Simulation summary

formula  symmetry  system  theory  result
monoclinic FeCoPt4  P2_1/m  -  PET-OMat-S (machine-learned potential)  volume per atom 14 Å³ per atom
monoclinic C16H28CuN2O2  C2/c  -  HSE06+D3  calculated VBM–CBM gap 2.9 eV
trigonal Sc2MnRu3  P-3m1  -  PBEsol  formation energy per atom -0.3 eV/atom
rhombohedral CClN  R3m  -  LDA  hole effective mass (harmonic mean over directions) 1.482 m_0; G_Hill 7.23 GPa; modulus of elasticity (Hill average) 18.75 GPa; C11 18.15 GPa; C12 8.12 GPa
orthorhombic Zn3STe2  C222  P2 site ordering  PBEsol  energy difference ΔE with respect to the C222 ordered configuration -0.050 meV/atom
hexagonal CuCNSe  P6_3mc  keeping the CuCNS lattice  HSE06  calculated VBM–CBM gap 2.6 eV
hexagonal W3GaC2  P6_3/mmc  -  PET-MAD-S 1.6 (machine-learned potential)  volume per atom 12 Å³ per atom
Sr2ZnH6  I4/mmm  -  r2SCAN  formation energy per atom -0.5 eV/atom